Crystal; Case; Functional; Result
isolated neutral Si–Xe diatomic system; positive sign corresponds to δ+ on Xe, lowest electronic state obtained; scalar-relativistic r2SCAN; "μ(R = 0.25 Å) 1.35 D; μ(R = 0.3 Å) 1.43 D; μ(R = 0.35 Å) -4.11 D; μ(R = 0.4 Å) -2.70 D; μ(R = 0.45 Å) -1.84 D; μ(R = 0.5 Å) -2.39 D"
isolated neutral H–Ir diatomic system; positive sign corresponds to δ+ on Ir, lowest electronic state obtained; scalar-relativistic r2SCAN; μ(R = 1.3 Å) 1.11 D
gaseous SiH3(NHEt); -; PBE0-D3(BJ); "μ 1.26 D; HOMO eigenvalue -6.79 eV; calculated E_gap (HOMO-LUMO) 6.56 eV; zero-point vibrational energy 282.2 kJ/mol; S°(298 K) 333 J/(mol K); harmonic frequency of the mode with the highest IR intensity 2161 cm⁻¹"
gaseous cyclo[C(CH3)CH2CH2CH2CH]; -; PBE0-D3(BJ); "molecular dipole moment 0.27 D; energy of the highest occupied molecular orbital (HOMO) -6.52 eV; calculated ΔE_HOMO-LUMO 6.39 eV; ZPE 380.3 kJ/mol; S°(298 K) 327 J/(mol K)"
gaseous AlCl(NEt2); name: chloro(diethylamido)aluminium; ωB97M-V without VV10//ωB97X-D3(BJ); dipole moment μ 2.73 D
gaseous BMe3(NCMe); NCMe: acetonitrile; PBE0-D3(BJ); "μ 7.14 D; HOMO eigenvalue -7.15 eV; calculated E_gap (HOMO-LUMO) 6.42 eV; zero-point vibrational energy 426.4 kJ/mol; S°(298 K) 395 J/(mol K); harmonic frequency of the mode with the highest IR intensity 3085 cm⁻¹"
gaseous IrCp(CO)(PF3); -; PBE0-D3(BJ); "μ 3.85 D; HOMO eigenvalue -6.16 eV; calculated E_gap (HOMO-LUMO) 5.34 eV; zero-point vibrational energy 274.1 kJ/mol; S°(298 K) 462 J/(mol K); harmonic frequency of the mode with the highest IR intensity 2102 cm⁻¹"
gaseous In(N(CH3)2)(CH3)2; -; ωB97X-D3(BJ); μ 0.82 D
isolated neutral Nb–Pd diatomic system; positive sign corresponds to δ+ on Pd, lowest electronic state obtained; scalar-relativistic r2SCAN; "μ(R = 1.3 Å) -1.00 D; μ(R = 1.4 Å) -1.25 D; μ(R = 1.5 Å) -1.44 D; μ(R = 1.6 Å) -1.62 D; μ(R = 1.8 Å) -2.00 D; μ(R = 2 Å) -2.18 D"
gaseous CuF2; name: copper difluoride; ωB97M-V without VV10//ωB97X-D3(BJ); dipole moment μ 0.00 D
gaseous WF6(NH2Me); -; PBE0-D3(BJ); "μ 5.76 D; HOMO eigenvalue -10.14 eV; calculated E_gap (HOMO-LUMO) 6.79 eV; zero-point vibrational energy 221.4 kJ/mol; S°(298 K) 436 J/(mol K); harmonic frequency of the mode with the highest IR intensity 674 cm⁻¹"
gaseous [Zn(iPr)2]2; -; PBE0-D3(BJ); "μ 0.10 D; HOMO eigenvalue -6.26 eV; calculated E_gap (HOMO-LUMO) 5.59 eV; zero-point vibrational energy 975.3 kJ/mol; S°(298 K) 669 J/(mol K); harmonic frequency of the mode with the highest IR intensity 3003 cm⁻¹"
gaseous Cr(C6H6)(CO)3; -; PBE0-D3(BJ); "μ 5.21 D; HOMO eigenvalue -6.16 eV; calculated E_gap (HOMO-LUMO) 5.16 eV; zero-point vibrational energy 341.1 kJ/mol; S°(298 K) 432 J/(mol K); harmonic frequency of the mode with the highest IR intensity 2032 cm⁻¹"
an isolated pair of neutral Ti and Sr atoms; lowest electronic state found, positive if the Sr end is positive; scalar-relativistic r2SCAN; "μ(R = 1.2 Å) 0.08 D; μ(R = 1.3 Å) 0.26 D; μ(R = 1.4 Å) 0.51 D; μ(R = 1.5 Å) 0.85 D; μ(R = 1.6 Å) 1.27 D; μ(R = 1.8 Å) 2.91 D"
gaseous SiH2ClN(CH3)2; -; ωB97X-D3(BJ); μ 2.21 D
gaseous HfCl3(SH); -; PBE0-D3(BJ); "μ 0.62 D; HOMO eigenvalue -8.25 eV; calculated E_gap (HOMO-LUMO) 5.99 eV; zero-point vibrational energy 31.7 kJ/mol; S°(298 K) 406 J/(mol K); harmonic frequency of the mode with the highest IR intensity 393 cm⁻¹"
gaseous TaMe5; name: pentamethyltantalum; ωB97M-V without VV10//ωB97X-D3(BJ); dipole moment μ 1.44 D
an isolated pair of neutral Ag and Cd atoms; lowest electronic state found, positive if the Cd end is positive; scalar-relativistic r2SCAN; "μ(R = 1.4 Å) 0.46 D; μ(R = 1.5 Å) 0.49 D; μ(R = 1.6 Å) 0.49 D; μ(R = 1.8 Å) 0.48 D; μ(R = 2 Å) 0.47 D; μ(R = 2.2 Å) 0.49 D"
gaseous GaMe2(OiPr); -; PBE0-D3(BJ); "μ 1.54 D; HOMO eigenvalue -7.43 eV; calculated E_gap (HOMO-LUMO) 7.00 eV; zero-point vibrational energy 444.9 kJ/mol; S°(298 K) 447 J/(mol K); harmonic frequency of the mode with the highest IR intensity 1166 cm⁻¹"
gaseous B(SH)3; -; PBE0-D3(BJ); "μ 0.00 D; HOMO eigenvalue -7.63 eV; calculated E_gap (HOMO-LUMO) 6.76 eV; zero-point vibrational energy 88.4 kJ/mol; S°(298 K) 319 J/(mol K); harmonic frequency of the mode with the highest IR intensity 1037 cm⁻¹"
an isolated pair of neutral Al and Pb atoms; lowest electronic state found, positive if the Pb end is positive; scalar-relativistic r2SCAN; "μ(R = 1.2 Å) -0.01 D; μ(R = 1.3 Å) -0.05 D; μ(R = 1.4 Å) -0.10 D; μ(R = 1.5 Å) -0.19 D; μ(R = 1.6 Å) -0.29 D; μ(R = 1.8 Å) -0.50 D"
gaseous Si(NH2)3(SCH2CH3); -; ωB97X-D3(BJ); μ 1.91 D
gaseous Mg(iBu)2; -; PBE0-D3(BJ); "μ 0.27 D; HOMO eigenvalue -5.86 eV; calculated E_gap (HOMO-LUMO) 5.41 eV; zero-point vibrational energy 629.6 kJ/mol; S°(298 K) 468 J/(mol K); harmonic frequency of the mode with the highest IR intensity 3081 cm⁻¹"
gaseous GaC4H13N2, the monomer of Ga2(C2H7N2)2(Me)4 (C2H7N2 has SMILES CN(C)[NH-]); from the crystal with space group P-1, 1 formula unit per primitive cell; rev-vdW-DF2; "μ 0.48 D; lowest harmonic vibrational frequency 30 cm⁻¹"